Relaxed structures from a DFT study of the aqueous equilibrium [Ti(H2O)6]³⁺ + H3SiO4⁻ ⇌ [Ti(H3SiO4)(H2O)5]²⁺ + H2O; ligand, in any protonation state: silicate

They can include metastable forms and fragments. Learned potentials proposed many of the starting structures.

A dissolved species (13 H, 9 O, 1 Si and 1 Ti atoms, charge +2, doublet), relaxed in B3LYP-D4 in a continuum of water:
24
pbc="F F F"
Ti 0.357 -0.208 -0.691
O 0.487 0.611 0.96
Si -0.217 1.085 2.336
O -0.061 2.683 2.637
O -1.792 0.635 2.124
O 0.446 0.426 3.674
O -1.713 -0.614 -0.273
O -0.095 -1.22 -2.544
O 0.937 -2.124 -0.073
O 2.317 0.108 -1.349
O -0.218 1.496 -1.765
H -0.389 3.318 1.983
H -2.454 0.781 2.816
H 0.488 -0.539 3.75
H -1.986 -0.241 0.602
H -1.99 -1.545 -0.275
H -0.738 -0.833 -3.16
H -0.246 -2.18 -2.549
H 1.796 -2.516 -0.302
H 0.304 -2.856 0.017
H 2.968 -0.61 -1.423
H 2.552 0.778 -2.013
H 0.372 1.952 -2.388
H -1.126 1.613 -2.092

A dissolved species (13 H, 9 O, 1 Si and 1 Ti atoms, charge +2, doublet), relaxed in B3LYP-D4 in a continuum of water:
24
pbc="F F F"
Ti -0.088 -0.565 -0.566
O 1.039 0.31 0.608
Si 1.259 1.464 1.718
O -0.19 2.258 1.723
O 2.513 2.458 1.394
O 1.656 0.888 3.195
O -0.695 -2.073 0.761
O 0.237 0.684 -2.217
O -1.678 0.738 0.059
O -1.629 -1.415 -1.82
O 1.294 -1.904 -1.385
H -0.354 2.997 2.329
H 2.522 2.942 0.555
H 1.057 0.261 3.626
H -1.577 -2.08 1.167
H -0.416 -2.999 0.665
H -0.431 1.323 -2.514
H 0.736 0.402 -3.001
H -2.47 0.326 0.442
H -1.364 1.41 0.713
H -2.36 -1.915 -1.421
H -2.014 -0.885 -2.538
H 1.247 -2.864 -1.241
H 1.705 -1.763 -2.254

A dissolved species (13 H, 9 O, 1 Si and 1 Ti atoms, charge +2, doublet), relaxed in B3LYP-D4 in a continuum of water:
24
pbc="F F F"
Ti -0.032 -0.431 0.678
O 1.828 0.507 -3.222
Si 0.353 0.45 -2.523
O 0.324 -0.376 -1.134
O -0.197 1.943 -2.08
O -0.55 -0.223 -3.706
O 1.88 0.121 1.331
O -0.536 -0.19 2.763
O 0.482 -2.426 1.035
O -2.032 -1.042 0.519
O -0.661 1.624 0.561
H -0.175 -3.134 1.135
H 2.079 1.003 1.687
H -2.329 -1.931 0.777
H -0.559 1.984 -0.354
H -1.456 -0.021 3.027
H 2.572 0.869 -2.718
H -0.288 2.66 -2.724
H -1.494 -0.373 -3.55
H -2.769 -0.432 0.694
H -0.226 2.255 1.157
H 0.024 0.35 3.344
H 1.264 -2.682 1.553
H 2.496 -0.504 1.749

A dissolved species with 12 outer waters (37 H, 21 O, 1 Si and 1 Ti atoms, charge +2, doublet), relaxed in B3LYP-D4 in a continuum of water:
60
pbc="F F F"
Ti 0.481 0.308 0.29
O 1.348 0.914 1.812
Si 1.36 1.975 3.039
O -0.016 2.858 2.815
O 2.691 2.923 3.019
O 1.368 1.223 4.49
O -0.67 -1.129 1.351
O 1.533 1.622 -1.017
O -1.11 1.768 0.636
O -0.699 -0.125 -1.41
O 1.771 -1.234 -0.305
H -0.211 3.646 3.387
H 2.946 3.217 2.106
H 0.802 0.408 4.506
H -1.639 -0.918 1.336
H -0.532 -2.049 1
H 0.919 2.276 -1.448
H 2.042 1.132 -1.716
H -1.961 1.301 0.809
H -0.891 2.29 1.453
H -1.605 -0.533 -1.398
H -0.315 -0.305 -2.303
H 1.33 -2.116 -0.336
H 2.233 -1.064 -1.166
O 2.706 -0.192 -2.59
H 3.571 -0.203 -3.066
H 2 -0.394 -3.242
O -0.43 3.341 -1.608
H -0.971 3.177 -2.395
H -0.901 2.89 -0.875
O -3.119 -0.08 1.013
H -3.334 -0.531 0.162
H -3.906 -0.142 1.574
O -2.117 -3.853 -1.469
H -2.697 -4.521 -1.018
H -1.953 -4.202 -2.358
O -3.099 -1.325 -1.394
H -2.834 -2.279 -1.461
H -3.681 -1.148 -2.148
O -3.721 -5.571 -0.106
H -4.423 -5.981 -0.636
H -3.242 -6.319 0.286
O 3.214 3.443 0.397
H 2.653 2.808 -0.099
H 2.933 4.318 0.087
O -0.47 4.988 4.389
H -1.256 4.902 4.951
H -0.615 5.808 3.889
O 5.161 -0.187 -3.808
H 5.433 -1.055 -4.146
H 5.218 0.402 -4.577
O 0.079 -3.357 0.061
H -0.671 -3.605 -0.539
H 0.338 -4.171 0.519
O -0.146 -1.023 4.165
H -0.321 -1.076 3.2
H -1.023 -1.015 4.578
O 0.319 -0.65 -3.888
H 0.018 -0.045 -4.585
H 0.111 -1.539 -4.217

A dissolved species with 12 outer waters (37 H, 21 O, 1 Si and 1 Ti atoms, charge +2, doublet), relaxed in B3LYP-D4 in a continuum of water:
60
pbc="F F F"
Ti 0.713 0.685 0.31
O 1.941 1.786 1.172
Si 2.225 3.082 2.095
O 0.732 3.632 2.498
O 3.13 4.225 1.346
O 3.15 2.751 3.407
O 0.4 -0.734 1.819
O 0.711 1.701 -1.562
O -0.87 1.937 1.184
O -0.973 -0.311 -0.625
O 2.067 -0.663 -0.504
H 0.608 4.457 3.043
H 2.795 4.603 0.52
H 2.833 2.089 4.038
H -0.476 -0.67 2.271
H 0.568 -1.67 1.54
H -0.179 1.843 -1.955
H 1.239 1.225 -2.254
H -1.411 1.381 1.802
H -0.447 2.639 1.744
H -1.732 -0.658 -0.081
H -1.395 0.232 -1.33
H 1.935 -1.611 -0.24
H 2.236 -0.595 -1.478
O -3.242 -1.133 0.548
H -3.789 -0.682 -0.149
H -3.436 -2.08 0.48
O -2.058 0.014 2.677
H -2.671 -0.426 2.04
H -2.506 0.042 3.536
O 2.154 -0.003 -3.097
H 2.959 0.169 -3.608
H 1.634 -0.69 -3.597
O -2.459 3.477 -0.505
H -1.959 2.953 0.163
H -3.369 3.513 -0.173
O -0.407 -2.8 -1.792
H -1.249 -3.274 -1.869
H -0.641 -1.916 -1.426
O 1.171 -2.967 0.513
H 1.636 -3.802 0.778
H 0.579 -3.183 -0.239
O 0.455 5.847 3.959
H 0.036 6.572 3.47
H -0.103 5.724 4.744
O 2.504 -5.204 1.27
H 2.698 -5.783 0.494
H 1.992 -5.759 1.878
O 0.686 -1.973 -4.192
H 0.242 -2.323 -3.382
H -0.034 -1.676 -4.768
O -2.009 1.581 -2.324
H -2.263 2.375 -1.777
H -2.13 1.817 -3.256
O -4.421 0.283 -1.427
H -4.839 -0.238 -2.13
H -3.627 0.684 -1.843
O 3.123 -6.741 -0.945
H 2.555 -7.521 -1.05
H 2.99 -6.234 -1.762
